Ti4Ru2NiAl9 (P4mm, #99), +2% uniaxial strain along [001] by HISS => density of states within about 0.4 eV of the Fermi energy 0.450 states/eV per atom, E(ε) − E(0) 2.376 meV/atom, uniaxial stress σ (positive in tension) 2.650 GPa
Pb3CdSe4 (I4/mmm, #139), at 6 GPa by WC => average volume per atom 25 A^3/atom
RhZn7 (Fm-3m, #225) by DFT (PBEsol) (remark: without LO-TO splitting) => ω_max(Γ) 227 cm⁻¹
Sc3Ir2Ag3 (P-62m, #189) by MACE-MPA-0 (machine-learned potential) => average volume per atom 19 A^3/atom